Computed values

| formula | method | remark | result |
|---|---|---|---|
| 2D heterostructure MoS<sub>2</sub>/CdPSe<sub>3</sub> | r2SCAN+rVV10 with HSE06 band edges | - | conduction band step from the bottom layer to the top layer -0.280 eV |
| LaH<sub>2</sub> (111)/TeO<sub>2</sub> (110) interface | r2SCAN+rVV10 with HSE06 band edges | this method failed a lab check: a barrier's change between two metals on one substrate | n-type barrier height 0.976 eV; p-type barrier height 3.15 eV |
| TiAl (001) on a Cr<sub>5</sub>B<sub>3</sub> (101) substrate | r2SCAN+rVV10 | - | W<sub>sep</sub> 6.33 J/m^2; minimum atom–atom distance between film and substrate 2.26 Å; work function of the film minus that of the substrate -0.242 eV |
| P63/mmc Cd(0001) on Cmce Ga(100) | r2SCAN+rVV10 | - | W<sub>sep</sub> 1.04 J/m^2; minimum atom–atom distance between film and substrate 2.81 Å; work function of the film minus that of the substrate -0.538 eV |